{"formula": "WSe2 (tungsten selenide)", "case": "sheet, +2.4% equibiaxial in-plane strain", "xc": "DFT-LDA", "energy relative to the unstrained cell [meV/atom]": 15.71, "mean in-plane stress, positive in tension [N/m]": 3.432}
{"formula": "NaInS2", "sg": "R-3m", "case": "-1.2% biaxial strain in the (0001) plane", "xc": "GGA-PBE", "energy relative to the unstrained cell [meV/atom]": 2.661, "mean in-plane stress, positive in tension [GPa]": -1.503}
{"formula": "Mn3Fe3Sn2", "sg": "P-6m2", "case": "-3% biaxial strain in the (0001) plane", "xc": "MACE-MPA-0 (machine-learned potential)", "energy relative to the unstrained cell [meV/atom]": 18.42, "mean in-plane stress, positive in tension [GPa]": -7.419}
{"formula": "rhombohedral ordered Ge0.1Si0.9", "sg": "R3m", "case": "under uniaxial strain of -0.8% in the [0001] direction", "xc": "Tersoff (force field)", "energy relative to the unstrained cell [meV/atom]": 0.652, "uniaxial stress, positive in tension [GPa]": -1.312}